Computed values

formula	space group	system	theory	substitutional energy [eV]
V₆MnIn	Pm3̄	Ti dopant on a Mn site (Ti_Mn), 1/4 substitution	PET-OMat-S (machine-learned potential)	0.51